Computed values

At the r²SCAN+rVV10 level, antimony-doped 2H-WS2 (P63/mmc) at a doping level of 7.7×10²⁰ atoms/cm³ (2.08% S-site substitution) (bulk van der Waals crystal, ordered neutral dopants, lattice fixed at undoped-host r2SCAN+rVV10 values, 3m site) (remark: not checked against measurements) shows a mean nearest-neighbor distance of Sb of 2.730 Å, a displacement of Sb from the lattice site of 0.40 Å and a mean nearest-neighbor distance of the replaced atom in the undoped host of 2.409 Å. At the r²SCAN level, Zn2SnO4 (P4122) with 12.5% of the Sn sites occupied by Sb (1.5×10²¹ cm⁻³) (periodic array of neutral dopants, at the undoped r2SCAN lattice, site symmetry 2) (remark: not checked against measurements) shows a mean nearest-neighbor distance of Sb of 2.018 Å, a shortest nearest-neighbor distance of Sb of 1.982 Å, a longest nearest-neighbor distance of Sb of 2.049 Å, a displacement of Sb from the lattice site of 0.01 Å and a mean nearest-neighbor distance of the replaced atom in the undoped host of 2.076 Å.